Computed values

H-passivated GaN(0001), except at the reaction site, reaction SiH3* + H* → SiH4(g) (recombinative desorption) at two neighbouring top atoms (Ga-SiH3 and Ga-H), three-quarters of the surface atoms H-terminated, A = 1.05 nm² per cell by r2SCAN+rVV10 (remark: not checked against measurements; the surface rearranged as it relaxed) => ΔE to the non-interacting products (reaction energy) 2.57 eV, E_rxn, adsorbed final state, no desorption 2.12 eV, E_des of the gaseous product 0.46 eV